First-principles data

With r2SCAN, for the best-conducting or the mean polarisation, we obtain for LuNiP (P6̄m2, No. 187) an energy of the first plasmon for the polarisation of highest conductivity or averaged over polarisations of 17.94 eV.

Calculations on ZrAs₂ (P4/nmm, No. 129) (wavelength: 633, thickness: 10) with r2SCAN, from the optical spectrum yield a Drude plasma frequency of 5.25 eV.